Task: estimate the DFT-HSE06 result for the vacancy-Ga pair (V_{Al}–Ga_{Al}) in alpha-Al2O3 (R-3c) (charge 0, spin 3/2, about C1 symmetry, nucleus: O with 3 Al at 1.87 to 1.94 Å, 3.23 Å from the atom with the most spin) (remark: a state with opposed spins is lower; the ground state is unsure).
Answer: isotropic ¹⁷O hyperfine constant A_iso -16.3 MHz, ¹⁷O anisotropic hfi parameter (A∥ − a)/2 -40.6 MHz, e²qQ/h for ¹⁷O -13.1 MHz, η 0.22, Voronoi spin population of the atom 0.783 electrons and s-projected spin magnetization within the atom's PAW sphere 0.012 electrons

Task: estimate the DD-PBE0 on HSE06 geometries result for Ru on the Zr site (Ru_{Zr}) in baddeleyite (ZrO2) (charge +2, spin 1, about C1 symmetry, nucleus: O with 1 Ru at 2.03 Å and 3 Zr at 2.23 to 2.40 Å, 2.03 Å from the atom with the most spin) (remark: the ground state is unsure).
Answer: isotropic ¹⁷O hyperfine constant A_iso -5.10 MHz, ¹⁷O anisotropic hfi parameter (A∥ − a)/2 5.23 MHz, e²qQ/h for ¹⁷O -5.96 MHz and Voronoi spin population of the atom 0.083 electrons

Q: What does DD-PBE0 on HSE06 geometries give for the In-C pair (In_{Hf}–C_{O}) in monoclinic HfO2 (P21/c) (charge 0, spin 1/2, on the O site with 3 Hf at a mean 2.08 Å, about C1 symmetry, nucleus: O with 2 Hf at 1.98 to 2.05 Å and 1 In at 2.16 Å, 2.78 Å from the atom with the most spin)?
A: The isotropic ¹⁷O hyperfine constant A_iso is -12.9 MHz, the ¹⁷O anisotropic hfi parameter (A∥ − a)/2 is -2.77 MHz, the e²qQ/h for ¹⁷O is -1.03 MHz and the Voronoi spin population of the atom is 0.019 electrons.